DFT results

Cu₆AgNi [P2/m]
functional: r²SCAN
lattice constant a: 4.422 Å
lattice constant b: 2.612 Å
lattice constant c: 8.522 Å
density: 9.419 g/cm³
mean distance to the nearest neighbour: 2.503 Å
β of the conventional cell: 101.1 °

BiRhSe [P2₁3], under an applied pressure of 3 GPa
functional: B3PW91
onset of strong absorption (10 per μm): 1.717 eV
reflectance at 589 nm: 54.02 %
refractive index at 589 nm: 6.178
extinction coefficient at 589 nm: 1.490
refractive index at 193 nm: 1.185
extinction coefficient at 193 nm: 2.444